DFT-r2SCAN gives Zr<sub>4</sub>AuIn<sub>3</sub> (space group P4/mmm) an elastic constant C<sub>33</sub> of 153.5 GPa, an elastic constant C<sub>44</sub> of 81.46 GPa, a Poisson's ratio from the Hill-averaged bulk and shear moduli of 0.295, an isotropic aggregate V<sub>P</sub> of 4.458 km s⁻¹, a v<sub>t</sub> (polycrystal) of 2.406 km s⁻¹ and a θ<sub>D</sub> from elastic constants of 288.4 K.
DFT-HSE06 gives Nb6Cu7 (space group R-3m) an elastic constant C<sub>33</sub> of 281.1 GPa, an elastic constant C<sub>44</sub> of 64.84 GPa, a Poisson's ratio from the Hill-averaged bulk and shear moduli of 0.325, an isotropic aggregate V<sub>P</sub> of 5.388 km s⁻¹, a v<sub>t</sub> (polycrystal) of 2.746 km s⁻¹ and a θ<sub>D</sub> from elastic constants of 374.9 K.